First-principles data

VASP (PBEsol) run on +0.6%-strained InP with Cd impurities at a density of 2×10¹⁴ cm⁻³ finished: E_b = 36.1 meV, temperature at which carriers freeze out = 58.9 K
VASP (r2SCAN) run on InP:Zn ([Zn] = 4×10¹³ cm⁻³, ε = +0.6%) finished: E_b = 38.0 meV, root mean square (RMS) radius = 2.64 nm
VASP (r2SCAN) run on Si doped with 2×10¹⁴ cm⁻³ B under +0.45% strain finished: E_b = 34.1 meV, root mean square (RMS) radius = 3.07 nm, temperature at which carriers freeze out = 55.6 K
VASP (r2SCAN) run on Ge-doped GaAs (1.1×10¹⁵ cm⁻³) under +0.3% strain finished: E_b = 28.2 meV, root mean square (RMS) radius = 3.53 nm, temperature at which carriers freeze out = 60.5 K